DFT results

We ran HSE06@PBE on Al6AsP5 (Cm) and found that its computed E_gap is 2.23 eV.
We ran r2SCAN0 on CdCu2SiTe4 (Ama2) (under +4.5% shear between [100] and [010]) and found that its computed E_gap is 2.02 eV.
When C29H23OP (Cc) (at 2 GPa) is calculated with optB88-vdW, the computed E_gap is 3.37 eV.
We ran HSE06 hybrid DFT on Ti4GaC2Se (P-6m2) and found that its computed E_gap is 0.00 eV.
We ran DFT (PBEsol) on PtZn2Cu4 (R3m) (on the lattice of NiZn2Cu4) and found that its computed E_gap is 0.00 eV.
When VNaN2 (Fd-3m) is calculated with HSE06 hybrid DFT, the computed E_gap is 1.33 eV.
We ran optB88-vdW on NbPtS2Se2 (Cm) and found that its computed E_gap is 0.00 eV.
When RuTa5 (Cmmm) (under +3% shear between [010] and [100]) is calculated with HSE06 hybrid DFT, the computed E_gap is 0.00 eV.